Compound & Space group & System & Method & Electron affinity [eV] \\
\hline
monoclinic CdAl$_2$SnSb$_4$ (010) surface & Cm & film thickness 4.5 Å & PBEsol & 4.07 \\
monoclinic Ga$_3$AlN$_2$P$_2$ (010) surface & Cm & film thickness 7.0 Å & r2SCAN & 3.61 \\